Calculated properties

Calculations on Pb incorporated on the Cd sublattice in Mg$_{3}$CdTe$_{4}$ (space group No. 215) (atomically ordered alloy) with r2SCAN+rVV10 with HSE06 band edges (remark: spin-orbit coupling matters here, and is left out; a charge may not be stable; the host's gap may be too narrow) yield a double donor level (+/2+) above E$_{v}$ of 0.23 eV and a double donor level (+/2+) below E$_{c}$ of 2.53 eV.

Calculations on Si-for-S substitution in a freestanding 1T-phase ZrS$_{2}$ monolayer with rev-vdW-DF2 (remark: one charge is never the lowest in HSE06 (negative U); such values missed their lab check) yield a double acceptor level (2−/−) above E$_{v}$ of 1.29 eV, a double acceptor level (2−/−) below E$_{c}$ of -0.16 eV and a (-1/-2) charge transition level relative to the vacuum level of -5.30 eV.

Calculations on a P interstitial defect in 4H-SiC (space group No. 186) with r2SCAN with HSE06 band edges (remark: a lower state may be missing; the guest may have taken a host atom's site; an unsure finite-size correction; the host's gap may be too narrow) yield a transition level (3+/5+) above E$_{v}$ of 0.54 eV and a transition level (3+/5+) below E$_{c}$ of 2.60 eV.

With HSE06, we obtain for an adatom of Sb on free-standing monolayer phosphorene (remark: a charge is only barely stable; such values missed their lab check) an acceptor level (−/0) above E$_{v}$ of 1.48 eV, an acceptor level (−/0) below E$_{c}$ of 0.11 eV and a (0/-1) charge transition level relative to the vacuum level of -3.97 eV.

With r2SCAN with HSE06 band edges, we obtain for B on O's site in MgZnO2 (space group Pmc21) (an ordered alloy, on the 2a site with 2 Mg + 2 Zn neighbours at a mean 1.98 Å) (remark: an unsure finite-size correction; the host's gap may be too narrow; the carriers probably lie mostly on the host's atoms) a transition level (3+/5+) above E$_{v}$ of 1.44 eV and a transition level (3+/5+) below E$_{c}$ of 2.42 eV.

With DD-r2SCAN, we obtain for Hf on Si's site next to interstitial Na in alpha-quartz SiO2 (space group P3221) (net spin 1 μB at charge 0 and 0 μB at charge -1) (remark: one charge is never the lowest (negative U)) an acceptor level (−/0) above E$_{v}$ of 7.95 eV and an acceptor level (−/0) below E$_{c}$ of 2.63 eV.

Calculations on Sc incorporated on the Hf sublattice adjacent to an O vacancy in monoclinic HfO$_{2}$ (most stable configuration of each charge state) with HSE06 (remark: its two charges lie on unlike sites or axes; not checked against measurements) yield an acceptor level (−/0) above E$_{v}$ of 4.53 eV, a pressure coefficient of the (0/-1) transition level relative to the valence band maximum of 5 meV/GPa and a shift per unit pressure of the (0/-1) trap depth measured from the conduction band edge, E$_{C}$ − E$_{T}$ of -5 meV/GPa.

With DD-r2SCAN, we obtain for vanadium (V, which isn't a vacancy) on Ga's site in β-Ga2O3 (space group C2/m) (on the Ga site with 4 O neighbours at a mean 1.84 Å, net spin 0 μB at charge +2 and 1 μB at charge +1, in a metastable form at charge +1) a double donor level (+/2+) above E$_{v}$ of 2.35 eV and a double donor level (+/2+) below E$_{c}$ of 3.19 eV.

With HSE06, we obtain for P_S in free-standing monolayer 2H-WS$_{2}$ under 2% biaxial compressive strain (remark: depends on the cell's size; such values missed their lab check) an acceptor level (−/0) above E$_{v}$ of 0.60 eV, an acceptor level (−/0) below E$_{c}$ of 1.95 eV and a (0/-1) charge transition level relative to the vacuum level of -5.43 eV.

With r2SCAN, we obtain for F on O's site next to Mg on Sc's site in cubic Sc2O3 (space group Ia-3) (in its lowest form at each charge) (remark: the pair may not be bound; one charge would lose its carrier to a band; not checked against measurements) a transition level (2−/0) above E$_{v}$ of 4.74 eV, a pressure coefficient of the (0/-2) transition level relative to the valence band maximum of 17 meV/GPa and a shift per unit pressure of the (0/-2) trap depth measured from the conduction band edge, E$_{C}$ − E$_{T}$ of -9 meV/GPa.

Calculations on a Pd interstitial defect in cubic SrTiO$_{3}$ (space group No. 221) with r2SCAN with HSE06 band edges + a polaron self-interaction correction (remark: a lower state may be missing; less sure for a partly filled d or f shell; the host's gap is unsure) yield a double donor level (+/2+) above E$_{v}$ of 2.49 eV and a double donor level (+/2+) below E$_{c}$ of 0.84 eV.

Calculations on Si on Pb's site in PbZrO3 (space group Pbam) (on the 4g site with 4 O neighbours at a mean 2.50 Å) with r2SCAN with HSE06 band edges (remark: a lower state may be missing; the host's gap is unsure) yield a transition level (0/2+) above E$_{v}$ of 2.97 eV and a transition level (0/2+) below E$_{c}$ of 0.88 eV.

Calculations on an extra Au atom in amorphous SiO2 (mean over cells' lowest sites) with r2SCAN+rVV10 on r2SCAN geometries (remark: not checked against measurements; a learned potential made the glass; charge or spin leaves the guest in some cells; an electronic state is unsure; inside a band) yield a triple donor level (2+/3+) above E$_{v}$ of -1.16 eV.

With r2SCAN, we obtain for Ta incorporated on the Zr sublattice adjacent to a H interstitial defect in monoclinic ZrO$_{2}$ (most stable configuration of each charge state) (remark: the pair may not be bound; not checked against measurements) a transition level (0/2+) above E$_{v}$ of 2.95 eV, a pressure coefficient of the (+2/0) transition level relative to the valence band maximum of 6 meV/GPa and a shift per unit pressure of the (+2/0) trap depth measured from the conduction band edge, E$_{C}$ − E$_{T}$ of -6 meV/GPa.

Calculations on interstitial H in zinc-blende GaP (space group F-43m) (net spin 0 μB at charge +1 and 1 μB at charge 0, in a metastable form at charge +1) with r2SCAN (remark: one charge is never the lowest (negative U); this method missed its lab check) yield a donor level (0/+) above E$_{v}$ of 0.86 eV and a donor level (0/+) below E$_{c}$ of 0.99 eV.

Calculations on Nb adsorbed on free-standing single-layer 2H-WSe$_{2}$ with dielectric-dependent range-separated hybrid r2SCAN (remark: the same atoms are lower as another defect; such values missed their lab check) yield a donor level (0/+) above E$_{v}$ of 1.15 eV, a donor level (0/+) below E$_{c}$ of 1.43 eV, a (+1/0) charge transition level relative to the vacuum level of -4.62 eV, an acceptor level (−/0) above E$_{v}$ of 2.30 eV, an acceptor level (−/0) below E$_{c}$ of 0.27 eV and a (0/-1) charge transition level relative to the vacuum level of -3.46 eV.

With HSE06, we obtain for C on N's site next to Mg on Al's site in wurtzite AlN (space group P63mc) (in its lowest form at each charge) (remark: the spin is unsure; not checked against measurements) an acceptor level (−/0) above E$_{v}$ of 1.26 eV, a pressure coefficient of the (0/-1) transition level relative to the valence band maximum of 0 meV/GPa and a shift per unit pressure of the (0/-1) trap depth measured from the conduction band edge, E$_{C}$ − E$_{T}$ of 44 meV/GPa.

With r2SCAN, we obtain for Hf on C's site in C (space group Fd-3m) (in its lowest form at each charge) (remark: one charge would lose its carrier to a band) an acceptor level (−/0) above E$_{v}$ of 4.37 eV, a pressure coefficient of the (0/-1) transition level relative to the valence band maximum of 4 meV/GPa and a shift per unit pressure of the (0/-1) trap depth measured from the conduction band edge, E$_{C}$ − E$_{T}$ of 1 meV/GPa.

With G₀W₀@r2SCAN + r2SCAN relaxation energies, we obtain for vanadium incorporated on the Ge sublattice in alpha-quartz GeO$_{2}$ (remark: less sure for a partly filled d or f shell; the host's gap may be too narrow; not converged with the cell's size; not checked against measurements) a donor level (0/+) above E$_{v}$ of 4.05 eV.

With HSE06, we obtain for S on Si's site next to Se on Si's site in diamond cubic Si (space group Fd-3m) (in its lowest form at each charge) a double donor level (+/2+) above E$_{v}$ of 0.77 eV, a pressure coefficient of the (+2/+1) transition level relative to the valence band maximum of -9 meV/GPa and a shift per unit pressure of the (+2/+1) trap depth measured from the conduction band edge, E$_{C}$ − E$_{T}$ of -8 meV/GPa.

Calculations on C incorporated on the Al sublattice adjacent to Ge incorporated on the Al sublattice in alpha-Al$_{2}$O$_{3}$ (space group No. 167) (most stable configuration of each charge state) with r2SCAN (remark: not checked against measurements) yield a double donor level (+/2+) above E$_{v}$ of 3.49 eV, a pressure coefficient of the (+2/+1) transition level relative to the valence band maximum of -18 meV/GPa and a shift per unit pressure of the (+2/+1) trap depth measured from the conduction band edge, E$_{C}$ − E$_{T}$ of 68 meV/GPa.

Calculations on an extra Co atom in amorphous Sc2O3 (mean over cells' lowest sites) with DD-PBE0 on r2SCAN geometries (remark: not checked against measurements; a learned potential made the glass; an electronic state is unsure) yield an acceptor level (−/0) above E$_{v}$ of 5.28 eV.

With r2SCAN with HSE06 band edges, we obtain for Bi incorporated on the Al sublattice in GaAl$_{3}$P$_{4}$ (space group No. 215) (atomically ordered alloy) (remark: spin-orbit coupling matters here, and is left out) a double donor level (+/2+) above E$_{v}$ of 0.67 eV, a double donor level (+/2+) below E$_{c}$ of 1.63 eV, a donor level (0/+) above E$_{v}$ of 1.30 eV and a donor level (0/+) below E$_{c}$ of 1.00 eV.

With HSE06, we obtain for Ir incorporated on the Cd sublattice in zinc-blende CdS (space group No. 216) (remark: spin-orbit coupling matters here, and is left out; less sure for a partly filled d or f shell) a double donor level (+/2+) above E$_{v}$ of 0.51 eV, a double donor level (+/2+) below E$_{c}$ of 1.60 eV, a donor level (0/+) above E$_{v}$ of 0.99 eV and a donor level (0/+) below E$_{c}$ of 1.12 eV.